With HSE06 ΔSCF on r²SCAN+rVV10 geometries, we obtain for a surface Mg atom (bonded to H and 5 O; 0.1 Å above the adsorbate-free surface's top heavy atom; one of 3 alike) beside reacted trisilylamine (rearranged) on bare MgO(100) (coverage 0.71 per nm²) (remark: its lab check passed, but had no case like this; its calibration, in a metal, may not carry over; other products may be lower) a core-level Mg 2p3/2 binding energy (from the vacuum level of the adsorbate-free surface, calibrated to one measured line) of 53.60 eV.